## rutile (titanium(IV) oxide), aluminum replacing titanium next to hydrogen at an interstitial site, charge -1, spin 1/2, about C1 symmetry, nucleus: Al with 6 O at 1.87 to 1.97 Å, part of the defect, 3.49 Å from the atom with the most spin
hybrid DFT (HSE06) results
remark: the isotropic part lacks core polarization
²⁷Al Fermi contact coupling A_iso: 0.14 MHz
²⁷Al dipolar hyperfine coupling b (A_∥ = a_iso + 2b): 0.34 MHz

## O monomer on Zn(0001)
RPBE results
remark: not checked against measurements
E_ad, free-atom reference (negative for exothermic adsorption): -4.737 eV

## SiH2 adsorbed at 13.4 Si nm⁻² precoverage on the Ni-terminated δ-Ni2Si(100) surface (axes b<a<c), lateral cell area: 1.05 nm²
rev-vdW-DF2 results
remark: this method missed its lab check on clean surfaces
E_f (vs. SiH4(g), H2(g)): -0.55 eV
adsorption energy difference from the bare surface (positive if weaker): 0.68 eV

## monolayer of WS2, one impact of a neutral 5 eV H atom, incident along the normal, on a line that passes 0.49 Å from S at the top and 1.42 Å from W 1.6 Å below the top, slab at 0 K, depths below the host's highest atom, negative above it
r²SCAN molecular dynamics results
remark: one trajectory, not a mean
projectile nearest-neighbour distance after 0.3 fs: 3.00 Å
projectile nearest-neighbour distance after 2.3 fs: 2.38 Å
projectile nearest-neighbour distance after 4.3 fs: 1.77 Å
projectile nearest-neighbour distance after 6.4 fs: 1.18 Å
projectile nearest-neighbour distance after 7.8 fs: 0.99 Å
projectile nearest-neighbour distance after 9.2 fs: 1.25 Å